[r2SCAN+U] Cs₂FeBO₄ [No. 216]: heat of formation = -1.99 eV/atom